- RbSnCl3 (space group P21/m), (100) surface, 10.9 Å film: OFR2 IP 5.86 eV
- (11-20)-oriented rhombohedral BaF6Ni surface (space group R-3m), 7.3-Å-thick slab: DFT-PBEsol IP 8.43 eV
- rhombohedral Cl3Cr (space group R-3), ultrathin sheet, 2-layer slab: vdW-DF-C09 IP 6.40 eV
- (11-20)-oriented rhombohedral ordered MgS0.5Te0.5 surface (space group R3m), 6.4-Å-thick slab: WC IP 5.68 eV
- (010)-oriented monoclinic CuNbTe2 surface (space group P21/m), 7.5-Å-thick slab: DFT-HSE06 IP 4.99 eV
- Ga2Mg2S2Se3, ultrathin sheet: DFT-HSE06 IP 5.39 eV
- monoclinic S5Se5Sn3Zr2 (space group Cm), ultrathin sheet, 2-layer slab: r2SCAN+D3(BJ) IP 6.32 eV
- (110)-oriented tetragonal GeO4Zr surface (space group I41/amd), 11.9-Å-thick slab: DFT-HSE06 IP 8.89 eV
- trigonal BrSbTe (space group P3m1), ultrathin sheet, 1 monolayer: r2SCAN+D3(BJ) (remark: doubtful) IP 6.47 eV
- (110)-oriented monoclinic O5Sc2Sr2 surface (space group C2/m), 7.7-Å-thick slab: HISS IP 5.30 eV
- Cl2CuK, (11-20)-cut slab, ca. 10 Å thick, in the ordered crystal's own setting: DFT-PBEsol IP 5.30 eV
- (110)-oriented orthorhombic Sn2SrTe3 surface (space group Pmc21), 12.1-Å-thick slab: BEEF-vdW IP 4.69 eV
- (100)-oriented tetragonal CdO surface (space group I4/mcm), 7.6-Å-thick slab: DFT-r2SCAN IP 5.06 eV
- (010)-oriented orthorhombic ordered AlAs0.5Sb0.5 surface (space group Pmc21), 14.4-Å-thick slab: r2SCAN+D3(BJ) IP 5.01 eV
- BrRhTe, ultrathin sheet: DFT-PBEsol IP 5.74 eV
- (010)-oriented orthorhombic ordered Mg0.5Zn0.5S surface (space group Pnma), 5.5-Å-thick slab: DFT-HSE06 IP 6.27 eV